First-principles data

4H-silicon carbide [P63mc], complex of an As atom occupying a Si lattice site and a Sc atom occupying a Si lattice site, 4H polytype, charge +1, spin 1/2, on the hexagonal site of Si and the quasi-cubic site of Si, about Cs symmetry, nucleus: Sc with 5 C at 2.09 to 2.89 Å, part of the defect, 2.16 Å from the atom with the most spin; DD-PBE0 on HSE06 geometries (remark: not checked against measurements); ⁴⁵Sc quadrupolar coupling constant CQ 16.1 MHz